Relaxed structures from a DFT study of an O vacancy near the interface of monoclinic ZrO2(001) on amorphous SiO2

They can include metastable forms and reference structures, such as a clean host or a free molecule. Learned potentials proposed many of the starting structures, and made any amorphous part.

A periodic cell (O355Si78Zr100, charge +2), relaxed in HSE06:
533
Lattice="11.6852 11.6515 0 -11.4247 11.6515 0 0 0 26.6745" pbc="T T T"
O 2.975 8.688 0.057
O -3.438 8.835 0.13
O 8.042 8.867 0.109
O -8.022 11.34 0.111
O 3.504 11.421 0.101
O 0.741 15.765 0.096
O 3.053 20.334 0.138
O -0.847 1.798 0.175
O 0.557 4.085 0.186
O 3.516 5.151 0.212
O 1.376 6.807 0.176
O -0.785 13.497 0.156
O 1.34 18.458 0.24
O -5.047 15.761 0.275
O 6.428 15.819 0.354
O 0.684 9.387 0.535
O -8.549 13.877 0.453
O -1.599 17.022 0.548
O -1.726 5.368 0.576
O 2.98 13.95 0.553
O 0.777 21.044 0.566
Zr -5.743 11.358 0.687
Zr 5.811 11.499 0.673
O -3.853 11.819 0.708
O 7.694 11.908 0.665
O -6.042 7.06 0.837
O 5.36 7.088 0.852
Zr -1.406 9.07 1.024
Zr 3.711 18.47 1.026
Zr -1.307 20.737 1.017
Zr 3.432 7.018 1.116
Zr -6.515 14.755 1.198
Zr 0.883 2.224 1.319
Zr -3.661 4.501 1.279
Zr 0.975 13.924 1.272
Zr -3.485 16.17 1.262
Zr -2.183 12.427 1.442
Zr 9.381 12.437 1.442
Zr 4.956 14.87 1.424
Zr -9.079 10.156 1.591
Zr 2.46 10.254 1.588
Zr 0.323 17.295 1.63
Zr 0.199 5.601 1.651
Zr -4.628 7.995 1.708
Zr 6.863 8.035 1.66
O -10.15 11.966 1.822
O 1.379 11.981 1.825
O -2.987 14.357 1.842
O 8.586 14.354 1.844
O 3.849 16.57 1.814
O -5.578 9.751 1.941
O 5.933 9.804 1.907
O -0.652 7.418 2.076
O -0.652 19.08 2.056
O -5.895 13.148 2.305
O -1.313 10.784 2.442
O 10.253 10.786 2.447
O 5.681 13.126 2.399
O -3.611 17.878 2.443
O -3.681 6.2 2.498
O -8.198 8.46 2.624
O 3.295 8.485 2.615
O 1.08 15.48 2.591
O 0.968 3.796 2.652
O 2.061 6.174 2.708
O -2.769 8.702 2.744
O 8.702 8.737 2.733
O -0.587 1.744 2.797
O -7.576 11.076 2.796
O 3.929 11.056 2.828
O -0.46 13.415 2.786
O -5.04 15.708 2.795
O 1.925 17.983 2.835
O 6.548 15.688 2.867
O -7.793 14.719 2.993
O -0.992 16.822 3.249
O -1.059 5.166 3.261
O 1.284 9.838 3.308
O -3.187 12.233 3.325
O 8.369 12.217 3.315
O 3.731 14.527 3.267
O 1.447 21.489 3.328
O -5.56 7.636 3.543
O 5.952 7.654 3.504
Zr -11.16 11.649 3.715
Zr 0.379 11.678 3.723
Zr -4.168 14.001 3.711
Zr 7.357 13.953 3.738
Zr -1.814 18.701 3.745
Zr -1.927 7.031 3.767
Zr -6.627 9.436 3.796
Zr 4.944 9.456 3.798
Zr 2.829 16.309 3.752
Zr 2.61 4.563 3.93
Zr -7.388 12.792 3.961
Zr -2.781 10.404 4.127
Zr 8.778 10.393 4.127
Zr 4.162 12.732 4.07
Zr -0.62 3.363 4.226
Zr -5.144 5.733 4.219
Zr 1.809 8.041 4.2
Zr -0.44 15.055 4.194
Zr -5.029 17.392 4.174
Zr 1.96 19.659 4.182
O 4.374 5.426 4.436
O -9.418 12.531 4.394
O -4.792 10.107 4.496
O 6.752 10.118 4.498
O 2.116 12.448 4.457
O -2.463 14.729 4.533
O 4.538 17.077 4.527
O -2.598 3.054 4.557
O -0.168 7.572 4.63
O -0.066 19.269 4.606
O -5.537 13.027 4.991
O -0.907 10.663 5.082
O 10.653 10.667 5.08
O 6.054 12.995 5.071
O 1.467 15.336 5.145
O -3.137 17.654 5.119
O 1.285 3.684 5.208
O -3.238 5.994 5.153
O -7.847 8.342 5.204
O 3.685 8.339 5.183
O -0.244 1.477 5.4
O -2.456 8.447 5.408
O -7.093 10.846 5.364
O 4.472 10.813 5.396
O -0.142 13.141 5.385
O -4.728 15.477 5.392
O 6.834 15.459 5.439
O 2.267 17.786 5.448
O -2.348 20.111 5.404
O 2.111 6.121 5.452
O -7.804 13.907 5.77
O 1.4 9.069 5.932
O -3.186 11.42 5.942
O 3.774 13.731 5.941
O -0.973 4.438 6.005
O 8.376 11.411 5.952
O -0.825 16.095 5.983
O 1.535 20.712 5.955
O -5.517 6.643 6.099
O 6.014 6.661 6.052
Zr 1.648 1.756 6.349
Zr -5.192 11.051 6.331
Zr 1.763 13.409 6.346
Zr -2.994 4.092 6.423
Zr 3.993 6.43 6.423
Zr -0.592 8.696 6.412
Zr 6.373 11.059 6.356
Zr -2.85 15.754 6.384
Zr 4.124 18.061 6.436
Zr -0.451 20.338 6.399
Zr -1.428 12.087 6.748
Zr -6.054 14.453 6.713
Zr -3.774 7.415 6.836
Zr -8.387 9.746 6.78
Zr 3.167 9.755 6.796
Zr 10.13 12.074 6.761
Zr 5.506 14.433 6.764
Zr 0.932 16.767 6.83
Zr -3.649 19.07 6.812
Zr 0.764 5.124 6.883
O -4.754 9.207 7.133
O 6.806 9.208 7.145
O 2.193 11.547 7.085
O -9.332 11.574 7.064
O 4.436 4.602 7.171
O -2.353 13.927 7.168
O 9.21 13.916 7.193
O 4.563 16.23 7.192
O -0.116 6.934 7.307
O 0.012 18.57 7.278
O -5.184 12.741 7.641
O -0.586 10.376 7.674
O 6.388 12.721 7.696
O -0.446 22.025 7.676
O 1.66 3.395 7.767
O -2.913 5.718 7.818
O -7.512 8.039 7.804
O 4.041 8.033 7.792
O 1.798 15.047 7.753
O -2.788 17.376 7.774
O 0.139 1.289 8.008
O -6.695 10.607 7.962
O 4.855 10.598 7.982
O 0.261 12.943 7.997
O -4.329 15.312 8.01
O 7.239 15.3 8.049
O 2.493 5.96 8.081
O -2.101 8.264 8.08
O 2.627 17.615 8.075
O -1.971 19.909 8.076
O 2.027 9.38 8.528
O -2.541 11.747 8.536
O 9.018 11.732 8.55
O -7.155 14.095 8.502
O 2.173 21.051 8.531
O 4.446 14.111 8.578
O -0.316 4.755 8.68
O -4.825 7.105 8.727
O 6.717 7.094 8.702
O -0.175 16.404 8.65
Zr -10.439 11.212 8.94
Zr 1.117 11.213 8.938
Zr -3.44 13.555 8.939
Zr 3.361 4.255 9.024
Zr -5.828 8.889 8.995
Zr 5.735 8.885 9.002
Zr 8.126 13.547 8.969
Zr 3.489 15.903 9.027
Zr -1.104 18.225 9.128
Zr -1.243 6.589 9.154
Zr -6.695 12.273 9.303
Zr 4.871 12.269 9.332
Zr 0.169 2.924 9.441
Zr -2.101 9.939 9.395
Zr 9.453 9.92 9.402
Zr 0.288 14.582 9.418
Zr -4.39 5.265 9.492
Zr 2.513 7.629 9.502
Zr -4.256 16.912 9.456
Zr 2.642 19.287 9.493
O -8.69 11.915 9.709
O 2.867 11.908 9.712
O -4.093 9.62 9.767
O 7.465 9.594 9.797
O -1.826 2.439 9.945
O -1.71 14.094 9.92
O -6.268 16.583 9.907
O 5.282 16.588 9.912
O 0.542 7.166 9.975
O 0.668 18.831 9.954
O -0.221 10.242 10.231
O -0.092 21.897 10.231
O -4.806 12.526 10.26
O 6.762 12.523 10.296
O 2.155 14.871 10.348
O 2.038 3.225 10.359
O -7.111 7.819 10.429
O 4.45 7.819 10.42
O -2.4 17.038 10.38
O -2.53 5.432 10.454
O 0.493 1.008 10.619
O -6.364 10.313 10.551
O 5.204 10.317 10.568
O 0.614 12.656 10.609
O -4.024 14.972 10.558
O 7.549 14.976 10.586
O 2.876 5.651 10.671
O 3.001 17.298 10.664
O -1.769 7.983 10.781
O -1.642 19.611 10.795
O 2.125 8.929 11.135
O -7.077 13.307 11.084
O 4.481 13.293 11.109
O 2.248 20.579 11.136
O -2.522 11.063 11.169
O 9.029 11.063 11.172
O -0.214 3.907 11.309
O -0.1 15.562 11.284
O -4.805 6.195 11.572
Zr -9.077 12.882 11.6
Zr 2.468 12.877 11.593
Zr -2.148 15.323 11.629
O -4.658 17.865 11.599
Zr -2.264 3.661 11.664
Zr 4.762 5.977 11.677
Zr -4.438 10.558 11.651
Zr 7.119 10.567 11.673
Zr 4.875 17.626 11.677
Zr 0.112 8.333 11.768
Zr -5.256 13.888 11.816
Zr 6.303 13.89 11.838
Zr 0.227 19.978 11.764
Zr -7.686 9.547 11.933
Zr 3.874 9.561 11.937
Zr -0.727 11.651 11.888
Zr 10.824 11.65 11.885
Zr 1.574 4.646 12.086
Zr 1.693 16.284 12.061
O -3.962 8.853 12.416
O -8.521 11.235 12.367
O 3.03 11.238 12.374
Zr -3.095 7.111 12.473
O 7.601 8.883 12.484
O -6.388 15.537 12.519
O 5.164 15.545 12.532
O 1.474 6.948 12.604
O 1.584 18.574 12.576
Zr -2.985 18.791 12.572
O -0.487 9.928 12.725
O -0.381 21.575 12.719
O 2.577 2.935 12.933
O -4.191 12.362 12.906
O 7.375 12.357 12.928
O -1.746 13.315 12.875
O 9.813 13.319 12.886
O 2.699 14.577 12.906
O -7.57 7.782 13.04
O 4.018 7.797 13.035
O -6.068 10.631 13.109
O 5.473 10.637 13.137
O -3.758 14.761 13.072
O 7.796 14.757 13.099
O -2.02 16.675 13.115
O -2.124 4.989 13.155
O -1.003 7.134 13.246
O -10.767 12.247 13.235
O 0.796 12.278 13.23
O 3.312 5.472 13.298
O 3.421 17.099 13.292
O -0.88 18.798 13.289
Si 2.733 6.96 13.616
O 4.927 13.287 13.647
Si -7.377 14.803 13.606
Si 4.159 14.797 13.594
Si 2.832 18.584 13.605
O 0.473 4.852 13.682
O -6.652 13.271 13.66
Si -3.151 13.385 13.692
Si 8.412 13.383 13.713
O 0.583 16.483 13.651
Si -0.884 5.643 13.993
Si -0.765 17.28 13.974
O 1.576 9.887 14.302
Si -6.398 11.711 14.271
Si 5.16 11.738 14.283
O 1.662 21.47 14.289
O -3.463 7.013 14.434
Si -10.783 11.287 14.526
Si 0.788 11.338 14.537
O -3.332 18.694 14.544
O 2.304 7.472 15.09
O -0.721 11.048 15.107
O 10.823 11.021 15.121
O -7.652 11.122 15.058
O 3.891 11.235 15.099
O 4.104 15.263 15.092
O -7.351 15.351 15.081
O 2.372 19.055 15.081
O -3.256 13.348 15.311
O 8.32 13.35 15.334
O -5.307 11.886 15.431
O 6.262 11.908 15.433
O -1.045 5.444 15.59
Si 1.634 8.867 15.579
O -0.941 17.017 15.557
Si 1.706 20.451 15.569
O -2.483 9.104 15.684
O 9.004 9.157 15.788
O -9.956 11.926 15.78
O 1.577 11.994 15.808
Si -3.295 7.699 15.875
Si -3.117 19.343 16.006
O 0.106 8.733 16.06
Si -1.11 9.82 16.106
O 0.178 20.336 16.063
Si -0.999 21.468 16.144
Si -8.656 11.108 16.307
Si -4.542 13.008 16.293
Si 7.015 13.033 16.298
Si 2.891 11.208 16.351
O -4.741 7.965 16.521
O 6.116 14.377 16.536
O -5.457 14.329 16.574
Si -6.835 15.199 16.595
Si 4.731 15.242 16.569
O -9.055 9.568 16.661
O 2.527 9.653 16.687
O 6.919 7.781 16.807
O -2.551 6.827 17.043
O 4.885 16.796 16.956
Si -1.266 5.86 17.136
Si -1.014 17.46 17.104
O -2.201 18.542 17.093
O 4.774 5.045 17.151
O -8.046 14.47 17.368
O 3.599 14.581 17.498
O -1.239 10.409 17.587
O 10.386 10.415 17.625
O -8.033 11.838 17.586
O 3.493 11.944 17.64
O 0.384 18.124 17.569
O 0.028 6.662 17.673
O 4.579 7.682 17.71
O -4.176 12.355 17.72
O 7.339 12.374 17.735
O -6.931 7.706 17.791
Si -5.435 8.352 17.915
Si 6.04 8.341 18.024
O 6.289 9.934 17.987
O 2.515 6.082 18.11
Si 4.114 6.175 18.11
O -5.235 9.941 18.064
Si 4.353 17.81 18.109
O -1.445 4.658 18.248
O -1.279 16.27 18.205
Si -8.435 13.23 18.312
Si 3.173 13.335 18.413
O 2.784 17.663 18.386
O 1.425 1.541 18.672
Si 1.125 6.457 18.828
Si 7.041 11.139 18.769
Si -4.479 11.166 18.803
O 1.605 13.377 18.769
Si 1.305 18.042 18.888
Si -1.429 10.707 19.149
Si 10.1 10.676 19.179
O -4.827 7.703 19.285
O 8.488 10.732 19.399
O -3.028 10.791 19.445
O 5.157 17.341 19.425
O -0.644 12.07 19.506
O 4.656 5.863 19.601
O 6.333 7.881 19.574
O 10.834 12.051 19.585
O -7.515 13.361 19.609
Si -0.746 4.381 19.716
O 1.286 7.806 19.685
O 4.115 13.4 19.707
Si -0.704 16.041 19.729
O 1.346 19.444 19.669
O 0.614 5.26 19.784
Si 0.351 1.427 19.882
O 5.987 11.514 19.933
Si 0.484 13.145 19.918
O 0.649 16.928 19.864
O -0.363 2.854 20.004
O -0.727 9.524 20.015
O -5.527 11.593 19.957
O -0.319 14.525 20.103
O -0.64 21.153 20.067
Si -5.33 6.453 20.172
O -4.1 5.449 20.394
Si 5.833 6.59 20.422
O -9.751 10.185 20.501
O 1.827 10.218 20.501
O -4.31 17.277 20.538
Si 0.719 9.026 20.55
Si 0.818 20.65 20.574
Si -6.647 12.513 20.659
Si 4.956 12.47 20.715
O -1.812 16.5 20.817
O -1.69 4.797 20.962
O -10.254 12.626 21.228
O 1.29 12.648 21.257
O -5.775 13.614 21.435
O -7.751 11.671 21.537
Si -3.144 4.969 21.597
O -5.947 6.862 21.627
Si -9.348 11.318 21.602
Si 2.21 11.345 21.615
O 3.808 11.67 21.574
O 5.942 13.415 21.561
Si -3.196 16.752 21.574
O 5.21 6.855 21.921
O 0.569 8.584 22.111
O 5.444 15.899 22.133
O 0.702 20.21 22.138
O 7.943 15.211 22.196
O -3.818 15.366 22.195
Si 6.431 14.656 22.44
Si -5.289 14.735 22.454
O -6.413 15.92 22.466
O -3.121 6.143 22.74
Si 5.3 17.402 22.718
O -2.992 17.916 22.715
Si 5.02 5.763 23.112
O -9.786 10.691 23.059
O 1.757 10.714 23.065
O 3.812 17.538 23.275
Si 0.796 9.444 23.454
Si 0.932 21.077 23.48
O -5.277 13.91 23.869
O -5.39 5.879 23.992
Si -3.968 6.607 24.049
O -0.622 9.911 24.048
O 6.26 14.101 23.965
O -0.493 21.579 24.042
O -5.13 17.445 24.082
Si -3.808 18.326 24.057
O 3.817 6.006 24.176
O -4.197 8.183 24.304
O 7.253 8.228 24.301
O -1.163 12.355 24.458
O 10.366 12.362 24.457
O -0.066 14.668 24.53
O 1.957 16.275 24.456
O -0.138 2.972 24.567
O 1.412 8.52 24.64
O -3.118 10.473 24.607
O 8.42 10.478 24.573
O 1.936 4.502 24.734
O -7.784 12.904 24.651
O 3.726 13.109 24.681
Si 3.448 16.822 24.684
O 1.52 20.168 24.687
O -0.558 5.522 24.891
Si -1.593 10.853 24.902
Si 9.941 10.852 24.89
Si -6.456 13.813 24.928
O -0.467 17.224 24.854
Si 5.024 14.081 24.981
O 4.4 15.558 25.062
Si 0.443 4.317 25.239
O -7.016 15.29 25.174
Si 0.56 16.026 25.157
Si -0.295 1.57 25.314
Si 3.399 4.875 25.276
O -3.164 6.049 25.349
Si 7.412 9.469 25.348
Si -0.193 13.285 25.308
Si -4.085 9.41 25.363
O -3.023 17.79 25.362
O -10.23 12.613 25.69
O -5.444 10.153 25.798
O 6.082 10.262 25.786
O 1.314 12.751 25.757
Si -1.641 6.243 25.859
O 3.621 17.844 25.87
Si -1.502 17.942 25.856
Si -8.617 12.633 26.023
O -1.165 7.748 26.116
Si 2.948 12.766 26.061
O -1.081 19.46 26.101
Si 1.424 8.316 26.226
Si 1.543 19.945 26.282
O -5.991 13.294 26.399
O 5.443 13.482 26.449
O -1.43 10.817 26.522
O 10.083 10.833 26.512
